Calculated properties

amorphous SiCN:H dielectric whose H atomic fraction is 39% (represented by Si36N22C28H54), reaction Si-H + NH3 → Si-NH2 + H2 of one molecule with one Si-H bond, at one 1.47 Å bond picked as typical, with the attacked Si bonded to 1 H and 3 N, and the leaving H to 1 Si, with the molecule beside it, before it reacts
functional: r2SCAN+rVV10
remark: the glass is a bond-switching model
net atomic charge on the attacked Si (Bader): 2.98 e
net atomic charge of the leaving H from Bader analysis: -0.67 e
Bader charge of the nitrogen from the molecule: -1.17 e
Bader charge of the transferred hydrogen: 0.40 e

hydrogenated amorphous silicon-carbon alloy (a-SiC:H) with 42 at.% H (model composition Si40C44H60), reaction Si-C + H2O → Si-OH + H-C of one molecule with one Si-C bond, at one 1.91 Å bond picked for a low product, with the attacked Si bonded to 1 H and 3 C, and the leaving C to 1 H and 3 Si at angles of 101°, 103° and 131° to the bond, before the molecule comes
functional: r2SCAN+rVV10
remark: the glass is a bond-switching model
net atomic charge on the attacked Si (Bader): 2.72 e
net atomic charge of the leaving C from Bader analysis: -2.05 e